First-principles data

| Formula | Theory | Remark | Log10 of the backward rate constant in s⁻¹ (300 °C, per site at unit coverages) |
|---|---|---|---|
| the reaction BH2OC(CH3)(CHC(CH3)(O))* → BHOC(CH3)(CHC(CH3)(O))* + H* on Rh(100) | harmonic transition-state theory on rev-vdW-DF2 | this method missed its lab check on barriers; a bond is so stretched that an adsorbate may be little more than its pieces | 7.1 |